First-principles data

crystal & symmetry & theory & volume [Å³/atom] \\
\hline
intermetallic HfPd$_{6}$Sn & P4/mmm, No. 123 & DFT (PBEsol) & 15.6 \\